First-principles data

r2SCAN+rVV10 predicts that glassy Hf-Sr-Ta-O (cation ratio Hf:Sr:Ta = 58:31:11) (remark: a learned potential made the glass) has a dens. of 7.721 g/cm³, a modulus of elasticity in tension of 106 GPa, a cation coordination number (mean) of 6.39, an average bond length of 2.242 Å and a ΔE_form of -3.56 eV per atom. r2SCAN+rVV10 predicts that glassy germanium-tellurium-selenium (27 at.% Ge, 40 at.% Te and 33 at.% Se) (remark: a learned potential made the glass) has a dens. of 4.875 g/cm³, a modulus of elasticity in tension of 19.1 GPa, an average atomic coordination of 2.58, an average bond length of 2.537 Å and a ΔE_form of -0.0581 eV per atom. r2SCAN+rVV10 gives amorphous Sb47Te40Se13 (remark: a learned potential made the glass) a dens. of 5.818 g/cm³, a modulus of elasticity in tension of 22.5 GPa, an average atomic coordination of 2.73, an average bond length of 2.862 Å and a ΔE_form of -0.0274 eV per atom. r2SCAN+rVV10 predicts that amorphous Hf oxynitride with 46% N (remark: a learned potential made the glass) has a dens. of 9.775 g/cm³, a modulus of elasticity in tension of 155 GPa, a cation coordination number (mean) of 5.84, an average bond length of 2.127 Å and a ΔE_form of -2.75 eV per atom. r2SCAN+rVV10 predicts that amorphous Zr90La10 oxide (remark: a learned potential made the glass) has a dens. of 5.651 g/cm³, a modulus of elasticity in tension of 130 GPa, a cation coordination number (mean) of 6.70, an average bond length of 2.186 Å and a ΔE_form of -3.68 eV per atom. r2SCAN+rVV10 predicts that glassy indium-selenium (11 at.% In and 89 at.% Se) (remark: a learned potential made the glass) has a dens. of 4.553 g/cm³, an average atomic coordination of 2.42 and a ΔE_form of -0.0696 eV per atom. r2SCAN+rVV10 gives glassy Ti-Al-Zr-Si-O (cation ratio Ti:Al:Zr:Si = 59:18:18:5) (remark: a learned potential made the glass) a dens. of 3.983 g/cm³, a modulus of elasticity in tension of 119 GPa, a cation coordination number (mean) of 5.51, an average bond length of 1.951 Å and a ΔE_form of -3.31 eV per atom. r2SCAN+rVV10 predicts that glassy germanium-arsenic-antimony-tellurium (47 at.% Ge, 14 at.% As, 8 at.% Sb and 31 at.% Te) (remark: a learned potential made the glass) has a dens. of 5.479 g/cm³, a modulus of elasticity in tension of 36.5 GPa, an average atomic coordination of 3.18, an average bond length of 2.617 Å and a ΔE_form of 0.0957 eV per atom. r2SCAN+rVV10 gives amorphous Sr47Al34Hf19 oxide (remark: a learned potential made the glass) a dens. of 5.019 g/cm³, a modulus of elasticity in tension of 78.0 GPa, a cation coordination number (mean) of 5.50, an average bond length of 2.273 Å and a ΔE_form of -3.33 eV per atom. r2SCAN+rVV10 gives glassy Ti-Ta-Ba-O (cation ratio Ti:Ta:Ba = 45:38:17) (remark: a learned potential made the glass) a dens. of 5.849 g/cm³, a modulus of elasticity in tension of 78.8 GPa, a cation coordination number (mean) of 6.12, an average bond length of 2.163 Å and a ΔE_form of -3.23 eV per atom. r2SCAN+rVV10 gives amorphous Hf51Al49 oxynitride with 36% N (remark: a learned potential made the glass) a dens. of 7.260 g/cm³, a modulus of elasticity in tension of 174 GPa, a cation coordination number (mean) of 5.23, an average bond length of 2.016 Å and a ΔE_form of -2.73 eV per atom. r2SCAN+rVV10 predicts that glassy Sn-In-Zr-Ga-O (cation ratio Sn:In:Zr:Ga = 29:28:25:18) (remark: a learned potential made the glass) has a dens. of 6.153 g/cm³, a modulus of elasticity in tension of 122 GPa, a cation coordination number (mean) of 5.78, an average bond length of 2.084 Å and a ΔE_form of -2.31 eV per atom. r2SCAN predicts that amorphous Zr62W38 (remark: a learned potential made the glass) has a dens. of 10.26 g/cm³, an average atomic coordination of 12.5, an average bond length of 3.087 Å and a ΔE_form of 0.222 eV per atom. r2SCAN+rVV10 gives glassy Al33.3Si7.8Zr2.2O30.7N26.1 (remark: a learned potential made the glass) a dens. of 3.291 g/cm³, a modulus of elasticity in tension of 192 GPa, a cation coordination number (mean) of 4.38, an average bond length of 1.853 Å and a ΔE_form of -2.27 eV per atom. r2SCAN gives melt-quenched amorphous zirconium-titanium-iron-nickel (54 at.% Zr, 21 at.% Ti, 18 at.% Fe and 7 at.% Ni) (remark: a learned potential made the glass) a dens. of 6.482 g/cm³, an average atomic coordination of 12.4, an average bond length of 2.999 Å and a ΔE_form of 0.0298 eV per atom. r2SCAN+rVV10 gives glassy Si-Na-Zr-O (cation ratio Si:Na:Zr = 72:21:7) (remark: a learned potential made the glass) a dens. of 2.579 g/cm³, a modulus of elasticity in tension of 64.4 GPa, a cation coordination number (mean) of 4.39, an average bond length of 1.869 Å and a ΔE_form of -2.94 eV per atom. r2SCAN gives amorphous Ta68B26W6 (remark: a learned potential made the glass) a dens. of 15.05 g/cm³, an average atomic coordination of 11.8, an average bond length of 2.775 Å and a ΔE_form of -0.126 eV per atom. r2SCAN predicts that amorphous Fe67B15Si11Zr7 (remark: a learned potential made the glass) has a dens. of 6.929 g/cm³, an average atomic coordination of 11.9, an average bond length of 2.536 Å and a ΔE_form of -0.0775 eV per atom. r2SCAN gives amorphous Fe39Co25P20B16 (remark: a learned potential made the glass) a dens. of 7.021 g/cm³, an average atomic coordination of 11.2, an average bond length of 2.421 Å and a ΔE_form of -0.123 eV per atom. r2SCAN+rVV10 predicts that glassy B-Si-Ba-O (cation ratio B:Si:Ba = 63:20:17) (remark: a learned potential made the glass) has a dens. of 2.982 g/cm³, a modulus of elasticity in tension of 37.3 GPa, a cation coordination number (mean) of 4.22, an average bond length of 1.914 Å and a ΔE_form of -2.79 eV per atom. r2SCAN+rVV10 gives glassy Hf-Al-Ti-O (cation ratio Hf:Al:Ti = 70:24:6) (remark: a learned potential made the glass) a dens. of 7.998 g/cm³, a modulus of elasticity in tension of 150 GPa, a cation coordination number (mean) of 5.99, an average bond length of 2.047 Å and a ΔE_form of -3.59 eV per atom. r2SCAN predicts that melt-quenched amorphous iron-cobalt-nickel-boron (56 at.% Fe, 16 at.% Co, 16 at.% Ni and 12 at.% B) (remark: a learned potential made the glass) has a dens. of 7.848 g/cm³, an average atomic coordination of 12.3, an average bond length of 2.490 Å and a ΔE_form of 0.0447 eV per atom. r2SCAN+rVV10 gives glassy IGZO (In:Zn:Ga = 64:31:5) (remark: a learned potential made the glass) a dens. of 6.539 g/cm³, a modulus of elasticity in tension of 101 GPa, a cation coordination number (mean) of 5.15, an average bond length of 2.107 Å and a ΔE_form of -1.73 eV per atom. r2SCAN+rVV10 predicts that glassy Ta-Hf-Nb-O (cation ratio Ta:Hf:Nb = 47:37:16) (remark: a learned potential made the glass) has a dens. of 7.595 g/cm³, a modulus of elasticity in tension of 102 GPa, a cation coordination number (mean) of 5.94, an average bond length of 2.021 Å and a ΔE_form of -3.23 eV per atom.